{"compound": "Pt₆ZrY", "space_group": "No. 123", "method": "DFT-PBEsol", "elastic modulus C33 [GPa]": 316.0, "elastic modulus C44 [GPa]": 120.5, "polycrystalline Poisson's ratio ν (Hill average)": 0.304, "longitudinal wave velocity of the polycrystalline aggregate [km/s]": 4.537, "polycrystalline transverse sound velocity [km/s]": 2.408, "θD from elastic constants [K]": 315.6}
{"compound": "AlB₂N₂P", "space_group": "No. 156", "system": "at 6 GPa", "method": "DFT-r2SCAN", "calculated smallest valence-to-conduction band gap at the same k-point [eV]": 1.302}
{"compound": "Ga₂Al₂CoFe₂", "space_group": "No. 69", "system": "-4.5% biaxial strain in the (001) plane, other dimensions held", "method": "r2SCAN-L", "calculated VBM–CBM gap [eV]": 0.00}
{"compound": "HfTiZr2Se2Te6", "space_group": "P1", "method": "r2SCAN+D3(BJ)", "formation energy per atom [eV atom⁻¹]": -1.10}